Formula & Space group & System & Theory & Remark & Result \\
\hline
cubic yttrium oxide & Ia-3, #206 & Be replacing Y (BeY), substitutional site 8a, coordination number 6 with O ligands, mean bond length at the site 2.28 Å & HSE06 & this charge state isn't settled & nearest-neighbour Be–O distance, charge state -1 1.60 angstrom; Be displacement from the ideal lattice site, charge state -1 1.07 angstrom \\
magnesium aluminate spinel & Fd-3m, #227 & Be replacing Al (BeAl) & DD-RSH-CAM & - & nearest-neighbour Be–O distance, charge state +1 1.62 angstrom; Be displacement from the ideal lattice site, charge state +1 0.52 angstrom; nearest-neighbour Be–O distance, charge state 0 1.62 angstrom; Be displacement from the ideal lattice site, charge state 0 0.44 angstrom; nearest-neighbour Be–O distance, charge state -1 1.89 angstrom; Be displacement from the ideal lattice site, charge state -1 0.03 angstrom \\